When GeNiPdSi (P21) (m/n superlattice, m = 2, n = 2) is calculated with DFT-PBE, the energy of formation is -0.4 eV/atom. We ran DFT (r2SCAN) on GeHfO8Zr2 (P1) (m/n superlattice, m = 2, n = 2) (remark: doubtful: it includes the strain energy of another functional's geometry) and found that its energy of formation is -3.3 eV/atom. When Ge4HfTi2Zr (Pmm2) (m/n superlattice, m = 1, n = 1) is calculated with DFT-PBEsol, the density of states within about 0.4 eV of the Fermi level is 0.545 states/eV per atom. When HfN2Ti (P-3m1) is calculated with DFT-PBE, the volume is 11 Å³/atom. When BaO6SrZr2 (P4/mmm) is calculated with DFT-PBEsol, the energy of formation is -3.4 eV/atom. When a sheet of SbGaSe2S (two layers, parallel, Se over S) is calculated with PBE+D3(BJ), the binding energy of the two layers is 0.225 J/m². When BaCaNb2O6 (Amm2) is calculated with DFT (r2SCAN), the volume is 13 Å³/atom. We ran DFT-PBEsol on AlGa2P3 (P3m1) and found that its volume is 20 Å³/atom. We ran SevenNet-l3i5+D3(BJ) (machine-learned potential) on a freestanding sheet of AsBrCd2 (two monolayers stacked with a 180° twist, cadmium above cadmium) and found that its binding energy of the two layers is 0.169 J/m². When Ge2Si2Ti2VZr (Pmmm) (m/n superlattice, m = 2, n = 2) is calculated with DFT-PBEsol, the density of states within about 0.4 eV of the Fermi level is 0.634 states/eV per atom. When CNTa2Ti2 (Cmm2) (m/n superlattice, m = 2, n = 2) is calculated with DFT-PBE, the energy of formation is -0.9 eV/atom. When CoNiPt (P3m1) is calculated with EAM (force field), the bulk modulus is 187 GPa. We ran LAK on GePd2Si (P21/c) (m/n superlattice, m = 2, n = 2) and found that its calculated band gap is 0.0 eV. When AlBN2 (P3m1) is calculated with DFT-PBEsol, the volume is 8 Å³/atom. When Nb (Im-3m) is calculated with DFT-PBEsol, the lattice constant a is 3.267 Å, the density is 8.850 g/cm³, the mean distance to the nearest neighbour is 2.829 Å and the mean distance from Nb to its 8 nearest neighbours is 2.829 Å. Experiment gives Nb (Im-3m) a = 3.294 Å and a density of 8.57 g/cm³ (at STP). When Cd2MgO4Zn (P-4m2) (m/n superlattice, m = 1, n = 1) is calculated with DFT-PBEsol, the hole mass (harmonic mean over directions) is 0.298 m_e, the shear modulus (Hill average) is 26.89 GPa, the Young's modulus (Hill average) is 74.94 GPa, the elastic constant C11 is 168.4 GPa, the elastic constant C12 is 70.62 GPa and the elastic constant C13 is 109.4 GPa.